Simulation summary

Calculations on the point defect V_Si in 4H-SiC (4H polytype, charge -1, spin 3/2, on the hexagonal site of Si, about C3v symmetry, nucleus: C with 4 Si at 1.88 to 1.91 Å, 2.96 Å from the atom with the most spin, mean of 3 alike) with DD-PBE0 on HSE06 geometries yield a ¹³C Fermi contact term a of 5.05 MHz, a ¹³C anisotropic hyperfine parameter b (A∥ = a + 2b) of 1.17 MHz and a net unpaired spin inside the atomic Voronoi polyhedron of 0.031 electrons.